Computed values

[G0W0@ωB97X-D3(BJ)//ωB97X-D3(BJ)] gaseous Hf(NHMe)(NMe2)3, name: tris(dimethylamido)(methylamido)hafnium (remark: not checked against measurements): ionisation energy of occupied level 13, counted from the highest, degenerate levels grouped = 15.4 eV, ionisation energy of occupied level 14, counted from the highest, degenerate levels grouped = 15.5 eV, ionisation energy of occupied level 15, counted from the highest, degenerate levels grouped = 15.8 eV, ionisation energy of occupied level 16, counted from the highest, degenerate levels grouped = 19.6 eV, ionisation energy of occupied level 17, counted from the highest, degenerate levels grouped = 21.0 eV, ionisation energy of occupied level 18, counted from the highest, degenerate levels grouped = 22.6 eV
[optB88-vdW//rev-vdW-DF2] reaction Ti(CH3)2Cp2* → Ti(CH3)2(Cp)* + (Cp)* on Si/Ti-terminated Ti5Si3(0001) (remark: the same calculation in rev-vdW-DF2 missed its lab check; the program warned about an electronic state; the path may rise further; only an estimate, as no saddle converged): intrinsic activation energy of the surface step, from the adsorbed reactant = 0.42 eV, TS energy vs. gas-phase reactant = -1.40 eV
[ωB97X-D3(BJ)] the reactant complex of the gas-phase protolysis MoF5 + (CH3)2NNH2 → Mo(CH3N(CH3)NH)F4 + HF, doublet: Mo–F distance (bond broken in the reaction) = 1.84 Å, Mayer bond index of the Mo-F bond that the reaction cleaves = 0.89, H–N distance (bond broken in the reaction) = 1.02 Å, Mayer bond index of the H-N bond that the reaction cleaves = 0.98, distance between the Mo and N atoms that become bonded in the reaction = 2.27 Å, Mo-N MBO (bond formed on reaction) = 0.51
[r2SCAN] TaC (Fm-3m), freestanding nanowire (growth direction [100], diameter 1.01 nm), wire stoichiometry Ta16C16, 32 atoms in the 1D unit cell: N(EF) = 0.320 states/(eV atom)
[r2SCAN] monoclinic HfO2 (P2_1/c), Ti(Hf)-V(O) complex, most stable geometry for each charge state (remark: not checked against measurements): relaxation volume in charge state +1 with the Fermi level at the valence band maximum = -4.2 Å^3, relaxation volume in charge state +1 with the Fermi level at the conduction band minimum = -3.3 Å^3
[r2SCAN+rVV10] wurtzite AlN with Mg on 25% of the cation sites and Sn on 25% of the cation sites, stress-free, one quasi-random Al24Mg12Sn12N48 cell, lowest unconstrained path found for polarization reversal in 48 formula units (remark: not checked against measurements): barrier height for polarization switching = 82.5 meV per formula unit
[PBEsol on HSE06 geometries] diamond cubic Si (Fd-3m), Te on Si's site next to Zn on Si's site, charge +1, spin 1/2, about Cs symmetry, nucleus: Te with 3 Si at 2.58 to 2.59 Å and 1 Zn at 2.69 Å, part of the defect, 3.94 Å from the atom with the most spin (remark: probably depends on the cell's size; the isotropic part lacks core polarization; in a test radical the isotropic part was over 25% off the all-electron value): ¹²⁵Te isotropic hyperfine parameter a = 24.2 MHz, anisotropic ¹²⁵Te hyperfine constant b (A∥ = a + 2b) = -7.20 MHz
[G0W0@ωB97X-D3(BJ)//ωB97X-D3(BJ)] gaseous YCp, name: (cyclopentadienyl)yttrium (remark: not checked against measurements; a ground state's spin is unsure): ionisation energy of occupied level 7, counted from the highest, degenerate levels grouped = 18.3 eV, ionisation energy of occupied level 8, counted from the highest, degenerate levels grouped = 22.8 eV, ionisation energy of occupied level 9, counted from the highest, degenerate levels grouped = 27.1 eV, ionisation energy of occupied level 10, counted from the highest, degenerate levels grouped = 33.2 eV
[PBEsol on HSE06 geometries] 4H-SiC (P6_3mc), B(Si)-Ga(Si) complex, 4H host, -1 charge state, spin-1/2 center on two hexagonal Si sites, symmetry close to C1: net spin magnetization summed over all B sites = 0.01 electrons, net spin magnetization summed over all C sites = 0.86 electrons, net spin magnetization summed over all Ga sites = 0.05 electrons, net spin magnetization summed over all Si sites = 0.07 electrons
[TASK] substitutional Si on the C site near the SiO2/4H-SiC(11-20) interface, 4H-SiC side of interface 1, depth 0.5 Å, site with 4 Si neighbors (remark: one site in one model; the same calculation in HSE06 missed its lab check): trap energy ET − EV for the +2/0 transition, with EV of 4H-SiC = 0.53 eV
[DD-r2SCAN + one-dimensional multiphonon theory with HSE06 coupling] diamond (C), S(C)-H(i) complex, total magnetic moment 0 μB for q = +1 and 1 μB for q = 0 (remark: from an extrapolated curve; other routes probably dominate; such values missed their lab check badly, and real capture can be far faster): direct multiphonon electron capture cross-section at 300 K, charge state +1 = 1.3e-19 cm²
[PBEsol ΔSCF on r2SCAN+rVV10 geometries] α-cristobalite SiO2(101) with 4.9 single silanols per nm², W atom (in C2H5Cl3W; bonded to C and 3 Cl, and to O of the surface) of the adsorbed product of the step O-WCl4* + BEt3 → O-WEtCl3* + BEt2Cl (earlier: WCl5 binds at O-H and loses Cl as HCl), coverage 0.61 per nm² (remark: its lab check passed, but had no case like this; its calibration, in a metal, may not carry over; the product may have lower forms; about the mean of a spin-split line; less sure for a transition metal in a compound): W 4f7/2 core-level binding energy (CLBE, from the surface's pre-adsorption vacuum level, aligned to one measured peak) = 40.28 eV
[HSE06] near-interfacial O_i defect in an a-HfO2/a-InGa3Zn2O8 stack, interface 1, 0.3 Å into a-InGa3Zn2O8, charge +1: bonded to 1 O + 2 Zn, charge -2: bonded to 2 Hf + 2 Zn (remark: one site in one model; the glass itself may hold the carrier; includes a wider rearrangement of the stack; this method missed its lab check; includes rebonding): ΔQ between the relaxed geometries of charge states 0 and -2 = 39.9 amu^½ Å
[HSE06] monoclinic ZrO2 (P21/c), C on O's site next to Hf on Zr's site, charge -1, spin 1/2, on the O site with 4 Zr at a mean 2.21 Å, about C1 symmetry, nucleus: Hf with 6 O at 2.08 to 2.25 Å and 1 C at 2.23 Å, part of the defect, 2.23 Å from the atom with the most spin (remark: this charge is never the stable one): atomic spin population (Voronoi partitioning) = -0.002 electrons, PAW-sphere s spin population of the atom = -0.001 electrons, atomic p spin population ρp (PAW sphere) = -0.001 electrons, d-orbital spin population in the atom's PAW sphere = -0.004 electrons
[LAK on r2SCAN geometries] amorphous indium zinc oxide with an atomic In:Zn ratio of 1:2, O atom (bonded to 2 In and 1 Zn; 3.36 Å from the defect) at interstitial H (charge +1; as a hydroxyl; nearest metals Zn at 2.3 Å, Zn at 2.5 Å, In at 2.7 Å, In at 2.7 Å and In at 2.7 Å) (remark: such values missed their lab check; a learned potential made the glass): NQCC C_Q for ¹⁷O = 2.60 MHz
[r2SCAN+rVV10] (0001) face of β-Si3N4 bearing 6.0 NH2 and 6.0 NH per 100 Å², reaction Ta-N-H* + Ti(NMe2)4 → Ta-N-Ti(NMe2)3* + HNMe2 (next cycle's ligand exchange; following N-H* + TaCl5 → N-TaCl4* + HCl and then N-TaCl4* + NH3 → N-TaCl3(NH2)* + HCl and then N-TaCl3(NH2)* + NH3 → N-TaCl2(NH2)2* + HCl and then N-TaCl2(NH2)2* + NH3 → N-TaCl(NH2)3* + HCl and then N-TaCl(NH2)3* + NH3 → N-Ta(NH2)4* + HCl; the grafted Ta is bonded to one NH of the surface), cell area 1.50 nm² (remark: other bonds change too): saddle-point distance R(H···N) of the bond formed in the reaction = 1.30 Å, saddle-point distance R(Ti···N) of the bond formed in the reaction = 2.19 Å, TS bond length of the scissile N-H bond = 1.30 Å, TS bond length of the scissile Ti-N bond = 2.20 Å, TS imaginary frequency (lower bound) = 1282 cm⁻¹